When an O atom (bonded to 1 In, 1 Ga and 2 Zn; 2.56 Å from the defect) at an O vacancy holding one H (charge -1; as H on metal; the missing O was bonded to 1 In, 1 Ga and 1 Zn; nearest metals In at 1.7 Å, Ga at 1.8 Å, Zn at 2.1 Å, Zn at 2.8 Å and Ga at 3.1 Å) in amorphous InGaZnO4 (cooled at 3 K/ps) is calculated with HSE06 on r²SCAN geometries (remark: such values missed their lab check; a learned potential made the glass; metals trap two of the electrons, and in HSE06 such forms are almost never as stable as charge +1), the quadrupole coupling C_Q of ¹⁷O is -3.41 MHz.